First-principles data

According to LDA, a bilayer of α-In2Se3 (fourfold side up) on α-In2Se3 (fourfold side down) in AbBcA AcBbA stacking (registry given bottom first, anions in caps) (remark: not checked against measurements; a layer's own planes slip at some shifts, so it may keep its form only by symmetry) has an E − E(AbBcA BaCcB) of 101.87 meV per unit cell and a vertical distance between the nearest atomic planes of adjacent layers of 3.727 Å.